DFT results

Ra2Si [Fm-3m, No. 225], (111) facet, 9.3 Å slab
functional: GGA-PBEsol
density of states within about 0.2 eV of the Fermi level: 0.699 states/eV per atom